Experimentally, MgO (Fm-3m) has a mean surface energy of 1 J/m² (298 K, in vacuum or inert gas). a B4 magnesia(10-10) slab (14.3 Å slab) was studied in PET-OMAD-S (machine-learned potential), where its γ_surf equals 1.40 J/m^2. a monoclinic ordered W0.5Mo0.5Si2(100) slab (C2/m, monoclinic) (15.6 Å slab) was studied in DFT-LDA, where its γ_surf equals 2.79 J/m^2. an orthorhombic ordered RuP0.5As0.5(100) slab (Pmn21, orthorhombic) (6.4 Å slab) was studied in DFT (PBE) (remark: doubtful: it includes the strain energy of another functional's geometry), where its γ_surf equals 1.49 J/m^2. The (110) surface of L10 FePt (P4/mmm) (7.6 Å film) was studied in MACE-MPA-0 (machine-learned potential), where its γ_surf equals 2.03 J/m^2. a NaTl-type LiZn(111) slab (3.6 Å slab) was studied in r2SCAN meta-GGA (remark: doubtful: it includes the strain energy of another functional's geometry), where its γ_surf equals 0.58 J/m^2. a rhombohedral dicalcium nitride(10-11) slab (R-3m, rhombohedral) (9.1 Å slab) was studied in WC (remark: doubtful: it includes the strain energy of another functional's geometry), where its γ_surf equals 0.69 J/m^2. Within MACE-MPA-0+D3(BJ) (machine-learned potential), an orthorhombic hafnium germanate(100) slab (Cmmm, orthorhombic) (9.9 Å slab) is found to have a γ_surf of 1.11 J/m^2. In experiments on GaP (zinc-blende, F-43m), the surface energy is 1.9 J/m² ((110) face). Within DFT (PBE), a 2H-gallium(III) phosphide(10-10) slab (13.3 Å slab) (remark: doubtful: it includes the strain energy of another functional's geometry) is found to have a γ_surf of 0.63 J/m^2. an orthorhombic Au1 Bi1 O3(010) slab (Ama2, orthorhombic) (13.2 Å slab) was studied in DFT (PBEsol), where its γ_surf equals 0.60 J/m^2. Within DFT (PBEsol), an orthorhombic indium monosulfide(010) slab (Pnnm, orthorhombic) (5.3 Å slab) is found to have a γ_surf of 0.60 J/m^2. a hexagonal Mo1 Pb2(0001) slab (P6222, hexagonal) (10.1 Å slab) was studied in EAM (force field), where its γ_surf equals -0.20 J/m^2. Within DFT-LDA, the (11-20) surface of Pb5S3Te2 (R-3m) (4.3 Å film) (remark: doubtful: it includes the strain energy of another functional's geometry) is found to have a γ_surf of 0.39 J/m^2. Within DFT (PBEsol), a tetragonal Ge1 Mo1 Si3 W1(110) slab (P4mm, tetragonal) (9.1 Å slab) is found to have a γ_surf of 2.31 J/m^2. an orthorhombic As1 In5 N1 P3(010) slab (Imm2, orthorhombic) (6.1 Å slab) was studied in DFT-LDA (remark: doubtful: it includes the strain energy of another functional's geometry), where its γ_surf equals 0.83 J/m^2. Within WC, a C54 titanium disilicide(001) slab (4.3 Å slab) (remark: doubtful: it includes the strain energy of another functional's geometry) is found to have a γ_surf of 2.00 J/m^2. Within DFT (PBE), an orthorhombic Bi1 Cu1 Se1 Te1(010) slab (Pmc21, orthorhombic) (8.7 Å slab) is found to have a γ_surf of 0.13 J/m^2. Within MACE-MPA-0+D3(BJ) (machine-learned potential), the (001) surface of LiBeAs (P4/nmm) (12.1 Å film) is found to have a γ_surf of 0.68 J/m^2. an orthorhombic Al2 Ga1 In2 Sb5(100) slab (Imm2, orthorhombic) (4.5 Å slab) was studied in PET-MAD-S 1.6+D3(BJ) (machine-learned potential), where its γ_surf equals 0.57 J/m^2. a rhombohedral C1 Ge4 Si3(11-20) slab (R3m, rhombohedral) (7.5 Å slab) was studied in DFT-LDA (remark: doubtful: it includes the strain energy of another functional's geometry), where its γ_surf equals 0.97 J/m^2. The (11-20) surface of InGaAlP3 (P3m1) (5.9 Å film) was studied in DFT-LDA (remark: doubtful: it includes the strain energy of another functional's geometry), where its γ_surf equals 0.96 J/m^2. an orthorhombic As3 Ga2 In1(010) slab (Imm2, orthorhombic) (6.2 Å slab) was studied in SCAN (remark: doubtful: it includes the strain energy of another functional's geometry), where its γ_surf equals 0.70 J/m^2. a L10 CuNi(110) slab (P4/mmm, tetragonal) (12.2 Å slab) was studied in MEAM (force field), where its γ_surf equals 1.57 J/m^2. an orthorhombic titanium orthosilicate(010) slab (Cmmm, orthorhombic) (6.4 Å slab) was studied in DFT (PBE), where its γ_surf equals 0.65 J/m^2. an orthorhombic ordered Mg0.25Zn0.75O(010) slab (Amm2, orthorhombic) (7.9 Å slab) was studied in rigid-ion Morse (force field), where its γ_surf equals 2.92 J/m^2.